Calculated properties

1. copper silver oxide (Cu3Ag3O2) (No. 1): DFT (r2SCAN) mean distance from Cu to its 2 nearest neighbours 2.031 Å
2. BaCuAgO2 (C2/c): DFT (r2SCAN) mean distance from Cu to its 2 nearest neighbours 1.822 Å, mean distance from Ag to its 2 nearest neighbours 2.097 Å
3. Ba2CuAg3O4 (C2/m): DFT (r2SCAN) mean distance from Cu to its 2 nearest neighbours 1.827 Å, mean distance from Ag to its 2 nearest neighbours 2.081 Å
4. copper silver nickel oxide (CuAg2Ni3O6) (No. 12): DFT (r2SCAN) mean distance from Cu to its 2 nearest neighbours 1.855 Å, mean distance from Ag to its 2 nearest neighbours 2.054 Å
5. K8CoCuP4 (P2/m): DFT-PBEsol mean distance from Cu to its 2 nearest neighbours 2.159 Å, mean distance from Co to its 2 nearest neighbours 2.119 Å
6. cesium copper silver oxide (Cs4Cu3AgO4) (No. 42): hybrid DFT (HSE06) mean distance from Cu to its 2 nearest neighbours 1.824 Å